Computed values

Cl adsorbed on free-standing monolayer 1T-HfS2 by dielectric-dependent range-separated hybrid r²SCAN (remark: one charge is never the lowest in HSE06 (negative U); such values missed their lab check) => (+1/0) thermodynamic transition level above the valence band edge 1.72 eV, (+1/0) thermodynamic transition level below the conduction band edge 1.33 eV, Fermi-level position of the +1/0 charge-state transition, with the vacuum level as zero -5.77 eV, (0/-1) thermodynamic transition level above the valence band edge 0.93 eV, (0/-1) thermodynamic transition level below the conduction band edge 2.13 eV, Fermi-level position of the 0/-1 charge-state transition, with the vacuum level as zero -6.57 eV